Crystal; Symmetry; Theory; Remark; Net magnetic moment [μB/atom]
schiavinatoite (NbBO₄); -; DFT-HSE06; -; 0.00
tetragonal Sm₂O₂Te; #139; r²SCAN+rVV10; 4f moments left out; 0.00